| Formula | Symmetry | System | Functional | Remark | Result |
|---|---|---|---|---|---|
| BaAu2SnBi | I-4m2 | - | r²SCAN+rVV10 | - | Au-site Vzz -15.0 ×10²¹ V/m²; EFG asymmetry parameter η at the Au site 0.02 |
| KCm2F8 | C2/m | - | HSE | - | calculated band gap 0.13 eV |
| MnPt2Cu intermetallic | I4/mmm | - | r²SCAN + SOC | - | MCA constant 4.71 MJ/m³; magneto-crystalline anisotropy energy E_MCA 1.7 meV per magnetic atom |
| chromium manganese silicide CrMn2Si6 | C222 | - | r²SCAN + SOC | - | MCA constant 0.091 MJ/m³; magneto-crystalline anisotropy energy E_MCA 0.030 meV per magnetic atom |
| alpha-V2O5 | Pmmn | Nb on V's site, in the growth that favours it most | r²SCAN+rVV10 with HSE06 band edges | - | formation energy at the VBM for charge state 0 0.72 eV |
| Ba6Ge2N | P21/c | - | r²SCAN | - | energy above hull (E_hull) 0.0 meV per atom; cohesive energy 3.38 eV/atom; crystal density 4.80 g/cm³ |
| cubic ScF3 | - | O atom occupying a F lattice site (O_F) | r²SCAN with HSE06 band edges | - | charge-state transition level (+/2+) referenced to the VBM 1.12 eV |
| gold tin germanide Au6Sn12Ge | R-3 | - | r²SCAN | - | size of the Ge NMR quadrupolar coupling CQ 2.10 MHz; highest Ge NQR frequency 0.349 MHz |
| SrPtGa2 intermetallic | Cmcm | - | r²SCAN | - | Pt-site Vzz -8.32 ×10²¹ V/m²; EFG asymmetry parameter η at the Pt site 0.80 |
| scandium iridium phosphide Sc2Ir6P | Fm-3m | - | r²SCAN | - | Ir-site Vzz -3.89 ×10²¹ V/m²; EFG asymmetry parameter η at the Ir site 0.00; size of the Ir NMR quadrupolar coupling CQ 76.8 MHz; highest Ir NQR frequency 38.4 MHz |
| CaMn2Ga9 intermetallic | P6/mmm | - | r²SCAN + SOC | - | MCA constant -0.023 MJ/m³; magneto-crystalline anisotropy energy E_MCA -0.016 meV per magnetic atom |
| YScO2Se | P21/m | N atom occupying an O lattice site (N_O), site 2e at 0.97 0.25 0.1, in the growth that favours it most | r²SCAN with HSE06 band edges | further charges may be stable | energy of defect formation with the Fermi level at the gap centre 0.86 eV |